Computed values

[r2SCAN] Ta2NbCN2 (Imm2): formation energy = -1.03 eV/atom
[SCAN] BiAgOSe (P4/nmm) (remark: doubtful: it includes the strain energy of another functional's geometry): formation energy = -0.62 eV/atom
[MS1] LaAgOSe (P4/nmm): formation energy = -2.10 eV/atom
[PET-MAD-S 1.6 (machine-learned potential)] Ga2SbN2As (P3m1): formation energy = 0.23 eV/atom
[LDA] Rb2SO2F4 (I4/mmm): formation energy = -2.23 eV/atom
[rev-vdW-DF2] YScIn2N4 (Pmm2) (remark: doubtful: it includes the strain energy of another functional's geometry): formation energy = -0.91 eV/atom
[WC] Ga4BAs3Sb2 (R3m) (remark: doubtful: it includes the strain energy of another functional's geometry): formation energy = 0.00 eV/atom
[HSE06] TaScO4 (P21/c) (remark: doubtful: it includes the strain energy of another functional's geometry): formation energy = -3.32 eV/atom
[LDA] Nb2Se5 (C2/m) (remark: doubtful: it includes the strain energy of another functional's geometry): formation energy = -0.36 eV/atom
[PBEsol] NaNCO (R-3): formation energy = -0.18 eV/atom
[r2SCAN+SOC] LaYSc2Au4Si4 (C2/m) (remark: doubtful: it includes the strain energy of another functional's geometry): formation energy = -0.88 eV/atom
[LDA] Pt2YLa (Amm2): formation energy = -1.15 eV/atom
[PET-OMat-S (machine-learned potential)] IrTi (Pnma): formation energy = -0.82 eV/atom
[PBEsol] HgSiS (Pmn21): formation energy = -0.10 eV/atom
[AM05] Co4Al3Ge (P4/mmm) (remark: doubtful: it includes the strain energy of another functional's geometry): formation energy = -0.52 eV/atom
[r2SCAN] SiGe (P3m1): formation energy = 0.02 eV/atom
[PBEsol] RbBrF (I4/mmm): formation energy = -1.89 eV/atom
[PBEsol] SnSSe (I212121): formation energy = -0.29 eV/atom
[HSE06] Mg2HgTe3 (Cc): formation energy = -0.78 eV/atom
[PET-OMat-S (machine-learned potential)] Sr2CuI6 (C2/m) (remark: doubtful: it includes the strain energy of another functional's geometry): formation energy = -1.23 eV/atom
[RPA@r2SCAN] NbHfN2 (P-6m2), (1,1) superlattice: formation energy = -1.44 eV/atom
[r2SCAN] ZnMg2As2 (P3m1): formation energy = -0.61 eV/atom
[r2SCAN] HgCaF4 (P4/mmm), (1,1) superlattice: formation energy = -2.93 eV/atom
[HSE06] Ti4SiC3 (Pm-3m): formation energy = -0.51 eV/atom